Formula; Case; Functional; Remark; C_Q(¹⁷O) [MHz]; Quadrupolar asymmetry parameter ηQ
amorphous InGaZnO4 generated with a cooling rate of 3 K/ps; "O atom (bonded to 1 Ga and 2 Zn; to 1 In, 1 Ga and 2 Zn without the defect; 3.26 Å from the defect) at an O vacancy holding two H (charge 0; as two H on metals; the missing O was bonded to 1 In, 1 Ga and 1 Zn; nearest metals Zn at 2.1 Å, In at 2.1 Å, Zn at 2.7 Å, Ga at 3.0 Å and Ga at 3.1 Å)"; r²SCAN; "such values missed their lab check; a learned potential made the glass"; 4.52; 0.08